| compound | space group | theory | result |
|---|---|---|---|
| NiV2Se4 | C2/m | r²SCAN | nickel 3d occupation number per atom 8.6; DOS-weighted average of E − E_F over occupied Ni 3d states -2.75 eV; vanadium 3d occupation number per atom 3.8; DOS-weighted average of E − E_F over occupied V 3d states -1.93 eV; selenium 4p occupation number per atom 4.6; DOS-weighted average of E − E_F over occupied Se 4p states -3.51 eV |
| YVSn | P4/nmm | r²SCAN | yttrium 4d occupation number per atom 2.1; DOS-weighted average of E − E_F over occupied Y 4d states -1.65 eV; vanadium 3d occupation number per atom 3.8; DOS-weighted average of E − E_F over occupied V 3d states -1.17 eV; tin 5s occupation number per atom 1.3; DOS-weighted average of E − E_F over occupied Sn 5s states -7.66 eV |
| Th2PON | P3m1 | r²SCAN | oxygen 2p occupation number per atom 4.7; barycentre of the filled part of the O 2p band referenced to the valence band edge E_v -4.18 eV; nitrogen 2p occupation number per atom 3.9; barycentre of the filled part of the N 2p band referenced to the valence band edge E_v -2.04 eV |
| Nb2MnSi2 | C2/m | r²SCAN | niobium 4d occupation number per atom 4.4; DOS-weighted average of E − E_F over occupied Nb 4d states -2.72 eV; manganese 3d occupation number per atom 5.9; DOS-weighted average of E − E_F over occupied Mn 3d states -2.47 eV; silicon 3p occupation number per atom 2.9; DOS-weighted average of E − E_F over occupied Si 3p states -4.18 eV |
| Sc3AuGe3 | C2/m | r²SCAN | scandium 3d occupation number per atom 1.9; DOS-weighted average of E − E_F over occupied Sc 3d states -2.03 eV; gold 5d occupation number per atom 9.5; DOS-weighted average of E − E_F over occupied Au 5d states -5.93 eV; germanium 4s occupation number per atom 1.4; DOS-weighted average of E − E_F over occupied Ge 4s states -9.20 eV |
| BaSeO3 | Pnma | r²SCAN | barium 5p occupation number per atom 5.9; barycentre of the filled part of the Ba 5p band referenced to the valence band edge E_v -10.40 eV; selenium 4p occupation number per atom 2.2; barycentre of the filled part of the Se 4p band referenced to the valence band edge E_v -4.59 eV; oxygen 2p occupation number per atom 5.0; barycentre of the filled part of the O 2p band referenced to the valence band edge E_v -2.22 eV |
| LaCoP2 | P4/nmm | r²SCAN | lanthanum 5d occupation number per atom 2.2; lanthanum 4f occupation number per atom 0.2; DOS-weighted average of E − E_F over occupied La 4f states -2.06 eV; cobalt 3d occupation number per atom 8.0; DOS-weighted average of E − E_F over occupied Co 3d states -2.20 eV; phosphorus 3p occupation number per atom 3.5 |
| La2Pd6GaB | Pmmn | r²SCAN | gallium 4s occupation number per atom 1.2; DOS-weighted average of E − E_F over occupied Ga 4s states -7.02 eV; gallium 4p occupation number per atom 2.3; DOS-weighted average of E − E_F over occupied Ga 4p states -2.65 eV; boron 2p occupation number per atom 2.5; DOS-weighted average of E − E_F over occupied B 2p states -4.42 eV |
| Rb3NbBr6 | P21/c | r2SCAN+rVV10 | rubidium 4p occupation number per atom 6.0; barycentre of the filled part of the Rb 4p band referenced to the valence band edge E_v -11.23 eV; niobium 4d occupation number per atom 3.7; bromine 4p occupation number per atom 5.6; barycentre of the filled part of the Br 4p band referenced to the valence band edge E_v -3.29 eV |
| Sr4PbCeO8 | P2/m | r²SCAN | cerium 4f occupation number per atom 0.9; barycentre of the filled part of the Ce 4f band referenced to the valence band edge E_v -0.70 eV; oxygen 2p occupation number per atom 5.1; barycentre of the filled part of the O 2p band referenced to the valence band edge E_v -1.26 eV |
| Sr2CrUO6 | P2_1/c | r2SCAN+U | chromium 3d occupation number per atom 4.1; barycentre of the filled part of the Cr 3d band referenced to the valence band edge E_v -2.30 eV; uranium 6d occupation number per atom 1.7; barycentre of the filled part of the U 6d band referenced to the valence band edge E_v -4.03 eV; uranium 5f occupation number per atom 2.6; barycentre of the filled part of the U 5f band referenced to the valence band edge E_v -1.65 eV |
| ScMnSn | P-62m | r²SCAN | tin 5p occupation number per atom 3.6; DOS-weighted average of E − E_F over occupied Sn 5p states -2.91 eV |